Compound; Symmetry; Case; Theory; Remark; Result
Y2O3; -; F migration by the vacancy mechanism, bixbyite, on O's site, paired with a vacancy of O, charge +3; RPA+ on r²SCAN's orbitals; "The guest and the vacancy have formal charges of one sign, so they may repel, and be kept together only by the definition; this method missed its lab check"; migration barrier in all three dimensions 1.19 eV
BaSrTa2O7; Immm; Vac_Ta^× defect, Ta-rich; DFT (r2SCAN); -; defect formation enthalpy ΔHf 15.63 eV